Calculated properties

| Crystal | Space group | Method | Ratio of absorption cross-section to particle volume for a small sphere suspended in water at wavelengths of 400 to 700 nm [μm²/μm³] | Ratio of absorption cross-section to particle volume for a small sphere suspended in water at wavelengths of 700 to 1350 nm [μm²/μm³] |
|---|---|---|---|---|
| NiRh$_{2}$B$_{2}$ | No. 15 | r²SCAN | 15 | 5.1 |